DFT results

We ran SCAN+rVV10 on GaIn5Rh4Ru2 [I4mm, #107] and found that its density of states within about 0.4 eV of the Fermi level is 0.376 states/eV per atom.
When BiCdSbF8 [Cm, #8] is calculated with rVV10 (remark: doubtful), the hole mass (harmonic mean over directions) is 2.450 m_e.
We ran SCAN0 on ZnMg3NaPAs2 [Pmm2, #25] and found that its calculated band gap is 2.2 eV.
When RbNaTe [P4/nmm] is calculated with PET-OMat-S (machine-learned potential), the volume is 38 Å³ per atom.
We ran r²SCAN on lithium hydroselenide [Ama2, #40] and found that its volume is 18 Å³ per atom.
We ran HSE on Zn2Au [C2/m, #12] and found that its volume is 16 Å³ per atom.
We ran SevenNet-0 (machine-learned potential) on PbCaSeO6 [P312, #149] and found that its elastic constant C44 is 32.25 GPa, its Poisson's ratio (Hill average) is 0.314, its longitudinal speed of sound in a polycrystal is 5.013 km/s, its transverse speed of sound in a polycrystal is 2.608 km/s and its elastic Debye temperature is 362.1 K.
When InAl4Sb5 [I-4] is calculated with HSE, the formation energy is -0.3 eV per atom.